First-principles data

Q: What does HSE12s give for Hf2TiPd4As4 (P1)?
A: The calculated gap between filled and empty levels is 0.000 eV.

Task: estimate the DFT-LDA result for a neutral In vacancy (site 2 of 2) in InGaAlSb3 (Pm) (48-atom cell).
Answer: calculated gap between filled and empty levels 0.000 eV

Q: What does mBEEF give for Ag replacing Ir in CoSb2-type iridium pernitride (1 in 16)?
A: The calculated gap between filled and empty levels is 0.000 eV.

Task: estimate the r²SCAN result for Sr replacing La in LaCu4In (F-43m) (1 in 4).
Answer: calculated gap between filled and empty levels 0.000 eV

Q: What does HSE give for Pb substituting for Al in Ti4AlN3 (P63/mmc) (25% Pb)?
A: The calculated gap between filled and empty levels is 0.000 eV.

Q: What does HSE give for a neutral native Ca interstitial in CaSb (P-62m) (36-atom cell)?
A: The calculated gap between filled and empty levels is 0.000 eV.

Task: estimate the r²SCAN result for the neutral Ga vacancy (site 2 of 7) in ordered Ga0.875Al0.125As0.875Sb0.125 (R3m) (48-atom cell).
Answer: calculated gap between filled and empty levels 0.000 eV

Q: What does revTPSS give for a neutral native Al interstitial in ordered AlAs0.5Sb0.5 (Pm) (24-atom cell)?
A: The calculated gap between filled and empty levels is 0.000 eV.

Q: What does DFT-LDA give for the neutral Si vacancy (site 9 of 14) in ordered Sn0.0625Ge0.0625Si0.875 (R3m) (48-atom cell)?
A: The calculated gap between filled and empty levels is 0.000 eV.

Q: What does HSE12s give for Cu2CdGeTe4 (I-42m)?
A: The calculated gap between filled and empty levels is 0.742 eV.

Q: What does HSE give for a neutral Sb vacancy (site 3 of 4) in In3Ga4Sb7 (I-4m2) (28-atom cell)?
A: The calculated gap between filled and empty levels is 0.000 eV.

Q: What does DFT-LDA give for a neutral native Ga interstitial in Ga2AlNP2 (Cm) (36-atom cell)?
A: The calculated gap between filled and empty levels is 0.000 eV.

Task: estimate the GGA-PBEsol result for Ga5P4Sb (Cm).
Answer: calculated gap between filled and empty levels 0.000 eV

Q: What does optPBE-vdW give for C replacing N in Ga4NAs2Sb (I-4) (1 in 4)?
A: The calculated gap between filled and empty levels is 0.000 eV.

Task: estimate the PBEsol+U result for Ga replacing Ni in shandite (Ni3Pb2S2) (1 in 12).
Answer: calculated gap between filled and empty levels 0.000 eV

Task: estimate the HSE result for Fe replacing Si in magnesium orthosilicate (Mg2SiO4) (P-3m1) (1 in 6).
Answer: calculated gap between filled and empty levels 1.411 eV, net spin moment of the cell 4 μB and largest spin moment on one atom 3.442 μB

Task: estimate the HISS result for Cr replacing Cd in cadmium indate (CdIn2O4) (I41/amd) (1 in 4).
Answer: calculated gap between filled and empty levels 1.883 eV, net spin moment of the cell 4 μB and largest spin moment on one atom 3.424 μB

Task: estimate the GGA-PBEsol result for Ge substituting for N in PtN2 (Pa-3) (1 in 16).
Answer: calculated gap between filled and empty levels 0.000 eV

Q: What does SCAN+rVV10 give for As replacing Zn in chalcopyrite ZGP (1 in 8)?
A: The calculated gap between filled and empty levels is 0.000 eV.

Q: What does evGW0@r2SCAN give for Ag replacing Cd in monoclinic H2CdO2 (1 in 6)?
A: The calculated gap between filled and empty levels is 2.894 eV.

Task: estimate the DFT-LDA result for the neutral Se vacancy (next to 3 Mo) in ordered W0.25Mo0.75SeTe (Pmm2) (24-atom cell).
Answer: calculated gap between filled and empty levels 0.145 eV

Q: What does r²SCAN give for a neutral In antisite on the Sb site in ordered In0.75Al0.25As0.75Sb0.25 (Pm) (32-atom cell)?
A: The calculated gap between filled and empty levels is 0.057 eV.

Q: What does HSE give for Br replacing N in rock salt indium(III) nitride (Fm-3m) (1 in 16)?
A: The calculated gap between filled and empty levels is 0.000 eV.

Task: estimate the BEEF-vdW result for the neutral O vacancy (site 2 of 6) in angelellite (Fe4As2O11) (34-atom cell) (remark: not the ground state).
Answer: calculated gap between filled and empty levels 0.077 eV